First-principles data

Compound  Space group  Theory  Elongation of the equilibrium shape  Flatness of the equilibrium shape  Share of the equilibrium shape on its main form of face [%]  Mean surface energy of the equilibrium shape [J/m²]  Formation energy of a 5 nm particle [eV per atom]  Sphericity of the equilibrium shape
N₂ScTi  R3̄m  r2SCAN  1.01  1  100  1.407  -1.931  0.81
Sn₂YZn  P4/nmm  r2SCAN+rVV10  1.06  1  34  1.01  -0.337  0.95